Computed values

orthorhombic MgZnS2 (Pna21, orthorhombic), temperature: 300
functional: Boltzmann equation in r2SCAN+rVV10
r2SCAN BTE lattice thermal conductivity at 300 K, averaged over x, y and z: 12.88 W/m·K
worst-direction phonon thermal conductivity k_ph at 300 K (Boltzmann transport, r2SCAN): 12.38 W/m·K
lattice thermal conductivity anisotropy ratio κ_max/κ_min at 300 K (BTE, r2SCAN): 1.10
mean relative phonon linewidth at 300 K (BTE, r2SCAN): 1.10 %
fractional contribution of intermode tunnelling to κ_ph at T = 300 K from the phonon Boltzmann equation in r2SCAN: 1.50 %

tetragonal Al2SbP (P-4m2, tetragonal), temperature: 300, grain: 20
functional: Boltzmann equation in r2SCAN
r2SCAN BTE lattice thermal conductivity at 300 K, averaged over x, y and z: 44.36 W/m·K
worst-direction phonon thermal conductivity k_ph at 300 K (Boltzmann transport, r2SCAN): 33.52 W/m·K
lattice thermal conductivity anisotropy ratio κ_max/κ_min at 300 K (BTE, r2SCAN): 1.48
mean relative phonon linewidth at 300 K (BTE, r2SCAN): 0.35 %
fractional contribution of intermode tunnelling to κ_ph at T = 300 K from the phonon Boltzmann equation in r2SCAN: 0.08 %
r2SCAN orientationally averaged lattice thermal conductivity κ_lat for 20 nm grains at 300 K: 6.27 W/m·K

orthorhombic LiHgVO4 (Cmcm, orthorhombic), temperature: 300
functional: Boltzmann equation in r2SCAN+rVV10
r2SCAN BTE lattice thermal conductivity at 300 K, averaged over x, y and z: 3.17 W/m·K
worst-direction phonon thermal conductivity k_ph at 300 K (Boltzmann transport, r2SCAN): 2.34 W/m·K
lattice thermal conductivity anisotropy κ_max/κ_min at 300 K (dispersion-corrected r2SCAN): 1.56
mean phonon Γ/ω (r2SCAN+vdW, 300 K): 3.6 %
fractional contribution of intermode tunnelling to κ_ph at T = 300 K from the phonon Boltzmann equation in r2SCAN: 9.68 %

pseudobrookite Sc2TiO5, temperature: 300
functional: Boltzmann equation in r2SCAN
r2SCAN BTE lattice thermal conductivity at 300 K, averaged over x, y and z: 9.25 W/m·K
κ_lat along the lowest-conductivity axis (T = 300 K, r²SCAN): 8.32 W/m·K
maximum-to-minimum directional phonon thermal conductivity ratio at 300 K from the r²SCAN functional: 1.18
r2SCAN average phonon linewidth-to-frequency ratio at 300 K: 2.5 %
fractional contribution of intermode tunnelling to κ_ph at T = 300 K from the phonon Boltzmann equation in r2SCAN: 7.54 %

orthorhombic HgGa4As4Se (Imm2, orthorhombic), temperature: 300
functional: Boltzmann equation in r2SCAN+rVV10
r2SCAN BTE lattice thermal conductivity at 300 K, averaged over x, y and z: 4.61 W/m·K
worst-direction phonon thermal conductivity k_ph at 300 K (Boltzmann transport, r2SCAN): 2.60 W/m·K
lattice thermal conductivity anisotropy ratio κ_max/κ_min at 300 K (BTE, r2SCAN): 2.57
mean relative phonon linewidth at 300 K (BTE, r2SCAN): 1.21 %
fractional contribution of intermode tunnelling to κ_ph at T = 300 K from the phonon Boltzmann equation in r2SCAN: 2.75 %

tetragonal MgCdSi2P4 (I-4, tetragonal), temperature: 300, grain: 50
functional: Boltzmann equation in r2SCAN
r2SCAN BTE lattice thermal conductivity at 300 K, averaged over x, y and z: 13.51 W/m·K
worst-direction phonon thermal conductivity k_ph at 300 K (Boltzmann transport, r2SCAN): 12.71 W/m·K
lattice thermal conductivity anisotropy ratio κ_max/κ_min at 300 K (BTE, r2SCAN): 1.09
mean relative phonon linewidth at 300 K (BTE, r2SCAN): 0.74 %
fractional contribution of intermode tunnelling to κ_ph at T = 300 K from the phonon Boltzmann equation in r2SCAN: 0.76 %
orientationally averaged lattice thermal conductivity κ_lat for 50 nm grains at 300 K from the Boltzmann transport equation with r2SCAN: 4.05 W/m·K

Bi2WO6 (Pca21), temperature: 300
functional: Boltzmann equation in r2SCAN
r2SCAN BTE lattice thermal conductivity at 300 K, averaged over x, y and z: 1.96 W/m·K
worst-direction phonon thermal conductivity k_ph at 300 K (Boltzmann transport, r2SCAN): 1.22 W/m·K
lattice thermal conductivity anisotropy ratio κ_max/κ_min at 300 K (BTE, r2SCAN): 1.96
mean relative phonon linewidth at 300 K (BTE, r2SCAN): 4.11 %
fractional contribution of intermode tunnelling to κ_ph at T = 300 K from the phonon Boltzmann equation in r2SCAN: 30.15 %

hexagonal W5N6 (P63/mcm, hexagonal), temperature: 300, grain: 20
functional: Boltzmann equation in r2SCAN
remark: without scattering by electrons; metallic, and in good metals electrons carry most of the heat; the lattice part leaves out scattering by electrons, so may be too high
r2SCAN BTE lattice thermal conductivity at 300 K, averaged over x, y and z: 14.05 W/m·K
worst-direction phonon thermal conductivity k_ph at 300 K (Boltzmann transport, r2SCAN): 7.35 W/m·K
lattice thermal conductivity anisotropy ratio κ_max/κ_min at 300 K (BTE, r2SCAN): 2.37
r2SCAN orientationally averaged lattice thermal conductivity κ_lat for 20 nm grains at 300 K: 6.15 W/m·K

orthorhombic MgCdSe2 (Pna21, orthorhombic), temperature: 300
functional: Boltzmann equation in r2SCAN+rVV10
r2SCAN BTE lattice thermal conductivity at 300 K, averaged over x, y and z: 4.19 W/m·K
worst-direction phonon thermal conductivity k_ph at 300 K (Boltzmann transport, r2SCAN): 3.86 W/m·K
lattice thermal conductivity anisotropy ratio κ_max/κ_min at 300 K (BTE, r2SCAN): 1.20
mean relative phonon linewidth at 300 K (BTE, r2SCAN): 1.20 %
fractional contribution of intermode tunnelling to κ_ph at T = 300 K from the phonon Boltzmann equation in r2SCAN: 2.37 %

trigonal ZrSeS (P-3m1, trigonal), temperature: 300
functional: Boltzmann equation in r2SCAN+rVV10
r2SCAN BTE lattice thermal conductivity at 300 K, averaged over x, y and z: 8.98 W/m·K
worst-direction phonon thermal conductivity k_ph at 300 K (Boltzmann transport, r2SCAN): 1.53 W/m·K
lattice thermal conductivity anisotropy κ_max/κ_min at 300 K (dispersion-corrected r2SCAN): 8.3
mean phonon Γ/ω (r2SCAN+vdW, 300 K): 3.1 %
fractional contribution of intermode tunnelling to κ_ph at T = 300 K from the phonon Boltzmann equation in r2SCAN: 1.27 %

Mg4ZnSe5 (Cmc21), temperature: 300
functional: Boltzmann equation in r2SCAN
r2SCAN BTE lattice thermal conductivity at 300 K, averaged over x, y and z: 12.03 W/m·K
worst-direction phonon thermal conductivity k_ph at 300 K (Boltzmann transport, r2SCAN): 10.33 W/m·K
lattice thermal conductivity anisotropy ratio κ_max/κ_min at 300 K (BTE, r2SCAN): 1.35
mean relative phonon linewidth at 300 K (BTE, r2SCAN): 0.88 %
fractional contribution of intermode tunnelling to κ_ph at T = 300 K from the phonon Boltzmann equation in r2SCAN: 1.84 %

CdGaSbTe (R3m), temperature: 300, grain: 50
functional: Boltzmann equation in r2SCAN+rVV10
r2SCAN BTE lattice thermal conductivity at 300 K, averaged over x, y and z: 6.97 W/m·K
worst-direction phonon thermal conductivity k_ph at 300 K (Boltzmann transport, r2SCAN): 6.02 W/m·K
lattice thermal conductivity anisotropy ratio κ_max/κ_min at 300 K (BTE, r2SCAN): 1.24
mean relative phonon linewidth at 300 K (BTE, r2SCAN): 1.27 %
fractional contribution of intermode tunnelling to κ_ph at T = 300 K from the phonon Boltzmann equation in r2SCAN: 0.66 %
direction-averaged lattice thermal conductivity κ_L for 50 nm grains at 300 K from dispersion-corrected r2SCAN: 3.1 W/m·K

hexagonal Gd2Ni2Cl (P63/mmc, hexagonal), temperature: 300
functional: Boltzmann equation in r2SCAN+rVV10
remark: without scattering by electrons or spins; metallic, and in good metals electrons carry most of the heat; the lattice part leaves out scattering by electrons, so may be too high
r2SCAN BTE lattice thermal conductivity at 300 K, averaged over x, y and z: 1.62 W/m·K
worst-direction phonon thermal conductivity k_ph at 300 K (Boltzmann transport, r2SCAN): 0.59 W/m·K
lattice thermal conductivity anisotropy ratio κ_max/κ_min at 300 K (BTE, r2SCAN): 3.62

trigonal Mg3Se2S (P-3m1, trigonal), temperature: 300
functional: Boltzmann equation in r2SCAN+rVV10
r2SCAN BTE lattice thermal conductivity at 300 K, averaged over x, y and z: 5.33 W/m·K
vdW-corrected r2SCAN phonon thermal conductivity κ_ph in the direction of poorest heat conduction at 300 K: 5.13 W/m·K
lattice thermal conductivity anisotropy ratio κ_max/κ_min at 300 K (BTE, r2SCAN): 1.06
mean relative phonon linewidth at 300 K (BTE, r2SCAN): 2.27 %
fractional contribution of intermode tunnelling to κ_ph at T = 300 K from the phonon Boltzmann equation in r2SCAN: 4.55 %

tetragonal Mg4ZnO5 (I4/m, tetragonal), temperature: 300
functional: Boltzmann equation in r2SCAN+rVV10
r2SCAN BTE lattice thermal conductivity at 300 K, averaged over x, y and z: 19.96 W/m·K
vdW-corrected r2SCAN phonon thermal conductivity κ_ph in the direction of poorest heat conduction at 300 K: 19.78 W/m·K
lattice thermal conductivity anisotropy ratio κ_max/κ_min at 300 K (BTE, r2SCAN): 1.03
mean relative phonon linewidth at 300 K (BTE, r2SCAN): 1.28 %
fractional contribution of intermode tunnelling to κ_ph at T = 300 K from the phonon Boltzmann equation in r2SCAN: 3.74 %

InAl2P3 (Cmc21), temperature: 300
functional: Boltzmann equation in r2SCAN
r2SCAN BTE lattice thermal conductivity at 300 K, averaged over x, y and z: 27.33 W/m·K
κ_lat along the lowest-conductivity axis (T = 300 K, r²SCAN): 26.2 W/m·K
lattice thermal conductivity anisotropy ratio κ_max/κ_min at 300 K (BTE, r2SCAN): 1.10
mean relative phonon linewidth at 300 K (BTE, r2SCAN): 0.50 %
fractional contribution of intermode tunnelling to κ_ph at T = 300 K from the phonon Boltzmann equation in r2SCAN: 0.00 %